DFT results

At the r²SCAN-D4/SMD//B3LYP-D4 level, the aqueous substitution reaction between H3PO4 and Ta(O)(OH)2(OTa(O)(OH)2) yielding Ta(O)(OH)2(OP(O)(OH)2) and Ta(O)(OH)3 (undissociated species, c = 1 mol/L, pure H2O as implicit solvent only) (remark: checked against only a few measurements) shows a Gibbs energy of reaction at 25 °C of 3.5 kJ/mol. According to r²SCAN+rVV10, the reaction SiH2Cl2(g) → SiHCl2* + H* (dissociative adsorption) at the two atoms of one dimer (bare Si and bare Si) on clean Si0.25Ge0.75(001)-2×1 (2.51 nm² cell) (remark: one random arrangement of the alloy) has a length of the new Si-Si bond in the product of 2.32 Å and a length of the new H-Si bond in the product of 1.49 Å. According to r²SCAN+rVV10, a single W adatom on Mo(110) with Si in a quarter of its top layer (remark: this method missed its lab check on metal adatoms; the added element's arrangement is assumed) has an adsorption energy from the free atom (negative if bound) of -6.072 eV. According to DFT (r2SCAN), substitutional H on an O site (H_O) in amorphous InGaZnO4 quenched at 3 K/ps (H attached to both Zn (1.61 Å) and In (2.02 Å), 2.59 Å from the closest O, charge state q = -1) (remark: a learned potential made the glass; this method's wavenumbers just missed their lab check) has a highest harmonic wavenumber of H of 1609 cm-1 and a Bader charge of H of -0.44 e. At the PBE0-D3(BJ)//ωB97X-D3(BJ) level, an intermediate minimum on the potential energy surface for the gas-phase ligand exchange ZnCl2 + Al(CH3)3 → Zn(CH3)Cl + Al(CH3)2Cl (spin multiplicity 1, containing both the breaking and the forming bonds) (remark: not checked against measurements) shows an enthalpy at 298 K relative to the separated reactants of -100.0 kJ/mol. According to PBEsol on rescaled r²SCAN geometries (VASP), Sn_Al at the ISF on the (111) plane in aluminum [Fm-3m, no. 225] (vs. its position in the bulk host) (remark: not checked against measurements) has a site energy (1.2 Å from the fault's middle, in hexagonal stacking) of -0.086 eV and a site energy (3.5 Å from the fault's middle, in cubic stacking) of -0.011 eV. According to hybrid DFT (HSE06), a sodium dopant on a lead site (NaPb) in PZT 50/50 [R3m, no. 160] (3a site, CN = 9 (O), d_avg = 2.77 Å) (remark: this charge state isn't settled) has a distance from the Na atom to its nearest neighbour, O (charge +3) of 2.51 Å, a displacement of the Na atom from the lattice site (charge +3) of 0.15 Å, a distance from the Na atom to its nearest neighbour, O (charge -1) of 2.45 Å and a displacement of the Na atom from the lattice site (charge -1) of 0.05 Å. At the r²SCAN ΔSCF on HSE06 geometries level, an N atom (bonded to 3 Si at 1.74 to 1.76 Å; 0.9 Å into the 4H-SiC from the interface) in a stack of nitrided SiO2 on 4H-SiC(11-20) (remark: atoms' shifts narrowly missed their lab check; one small model of the interface) shows a core-level N 1s binding energy (from the valence band maximum of 4H-SiC, calibrated to one measured line) of 396.41 eV. At the hybrid DFT (HSE06) level, Ni2VAl [Fm-3m, no. 225] (DFT-r2SCAN optimised crystal structure) (remark: the lattice has imaginary phonons at 295 K in one or more functionals) shows a mean Fermi velocity of 4.54 ×10⁵ m/s. At the r²SCAN+rVV10 level, the etch step PF3(g) → F (on 2 Zn) + PF2 (on 1 O and 1 Zn) (PF3 breaking its P-F bond) on bare (10-10) surface of wurtzite ZnO (lateral cell size: 1.34 nm²) (remark: the saddle covers only a later part of the step; charges from the smooth valence density) shows a Bader charge of the reacting Zn atom at the transition state of 1.33 e, a Bader charge of the reacting O atom at the transition state of -1.44 e, a Bader charge of the reacting P atom at the transition state of 2.33 e and a Bader charge of the reacting F atom at the transition state of -0.74 e. According to PBEsol ΔSCF on r²SCAN geometries, the fluorine-sulfur pair (FO–SO) in alpha-quartz silica [P3221, no. 154] (charge -1, atom: F with 1 Si at 1.68 Å, part of the defect) (remark: such values missed their lab check, which had only other elements) has a core-level F 1s binding-energy shift (relative to F on O's site at charge +1) of -6.38 eV. According to ωB97M-V//ωB97X-D3(BJ), the gas-phase dissociation TiF4(SMe2)⁺ (in loosely held pieces) → TiF4⁺ + Me2S (remark: not checked against measurements) has a dissociation energy at 0 K of 6.04 eV. According to DFT-LDA, perovskite SrHfO3 with 1 Mg for Hf and 1 O vacancy in 8 formula units (lowest arrangement found, stress-free, space group P1, pseudocubic axes a ≤ b ≤ c) (remark: the same calculation in PBEsol on the r2SCAN+rVV10 structure missed its lab check) has an optical permittivity along a of 4.34, an optical permittivity along b of 4.31 and an optical permittivity along c of 4.32. At the RPBE//rev-vdW-DF2 level, the conversion of adsorbed N2H4 and adsorbed oxygen into adsorbed NH2NH and adsorbed OH on Ru(0001) shows an activation barrier from the separately adsorbed reactants of 0.56 eV. At the transition-state theory on optB88-vdW//r²SCAN+rVV10 level, tetrakis(dimethylamido)hafnium adsorbed on a full inhibitor layer of dichlorodimethylsilane (bound by SiMe2Cl2 + H* → SiC2H6Cl* + HCl; 2.6 per nm²), less one molecule per cell, on amorphous Si3N4 with 4.3 NH2 and 4.3 NH per nm² (1.16 nm² cell, gas at 10 Pa) (remark: not checked against measurements; one patch of a glass that a learned potential made; the slab has a lower form; with estimated vibrations) shows a log10 of the equilibrium fractional coverage by the intact molecule, ignoring reactions (250 °C) of -5.2. At the TASK on r²SCAN geometries level, 4H-SiC (P63mc) with Ge on 2.78% of the C sites (1.3×10²¹ cm⁻³) (periodic array of neutral dopants, site beside 4 Si (quasi-cubic), at the undoped r2SCAN lattice, site symmetry 3m, no spin-orbit coupling) (remark: not checked against measurements; another form is close in energy, and other methods may prefer it; the valence band edge is ill-defined) shows a calculated mean energy of the Ge p level in the gap (above the valence band edge) of 0.22 eV, a calculated bottom of the Ge p level in the gap (above the valence band edge) of -0.45 eV, a calculated top of the Ge p level in the gap (above the valence band edge) of 0.73 eV, a filling of the Ge p level in the gap of 100 % and a share on Ge of the Ge p level in the gap of 27 %. At the ωB97M-V/SMD//B3LYP-D4 with 12 explicit outer waters level, the aqueous [Cu(C7H6N2)(OH)(H2O)3]⁺ ion (square pyramidal, doublet, ligand bound by 1 ring N, protonated at ring N; ligand, in any protonation state: benzimidazole) shows a total intrinsic atomic orbital charge on the outer waters of 0.18 e. At the hybrid DFT (HSE06) level, an O atom (bonded to 2 Si at 1.60 to 1.62 Å with an angle of 143°; 3.8 Å from the defect's centre; 0.1 Å into the Si from the interface) at N on Si's site with added H (charge 0; 3.5 Å into the Si from the interface) in a stack of SiO2 on (001) silicon (remark: one small model of the interface) shows an intrinsic-atomic-orbital (IAO) charge of O (ground state) of -0.92 e. According to DFT-LDA, monoclinic (P21/c) Hf0.5Zr0.5O2 with La on 6.25% of the cation sites and compensating vacancies on 1.56% of the O sites (clamped to the polar phase's (111) plane at +2% biaxial strain, in its own lowest orientation, one quasi-random Hf15Zr15La2O63 cell) (remark: not checked against measurements) has an energy relative to the polar Pca21 film of -4.2 meV per formula unit. According to hybrid DFT (HSE06), polar orthorhombic (Pca21) HfO2 with Ce on 6.25% of the cation sites (stress-free, one quasi-random Hf30Ce2O64 cell) (remark: not checked against measurements) has a calculated band gap (counting any defect levels) of 4.13 eV. According to HSE06 ΔSCF on r²SCAN+rVV10 geometries, a C atom (bonded to H and 2 C) of intact adsorbed acetylacetone (enol) on bare (10-10) face of AlN (θ = 1.08 nm⁻²) (remark: its lab check passed, but had no case like this; at best metastable, as a reacted form is lower) has a core-level C 1s binding energy (from the vacuum level of the adsorbate-free surface, calibrated to one measured line) of 288.92 eV. According to hybrid DFT (HSE06), a sodium dopant on a gallium site (NaGa) in hexagonal gallium nitride (charge -1, spin 1/2, about Cs symmetry, nucleus: N with 3 Ga at 1.94 to 1.95 Å and 1 Na at 2.26 Å, with the most spin) has a net p spin on the atom (in its PAW sphere) of 0.519 electrons. At the PBE0-D3(BJ)//ωB97X-D3(BJ) level, the gas-phase dissociative ionization e⁻ + TiCl3(NEt2) → TiCl3 + NEt2⁺ (rearranged) + 2 e⁻ (remark: not checked against measurements) shows a thermochemical threshold energy at 0 K of 8.17 eV. At the DFT (r2SCAN) level, a Zn atom (bonded to 4 O; 3.75 Å from the defect) at interstitial H (charge -1; as H on metal; nearest metals Zn at 1.7 Å, In at 1.9 Å, Zn at 2.5 Å, In at 2.9 Å and Zn at 3.2 Å) in amorphous In-Ga-Zn oxide (In:Ga:Zn = 1:1:4) (remark: such values missed their lab check; a learned potential made the glass; usually not the lowest form at this charge) shows a quadrupole coupling C_Q of ⁶⁷Zn of 11.6 MHz and a field-gradient asymmetry η of 0.72.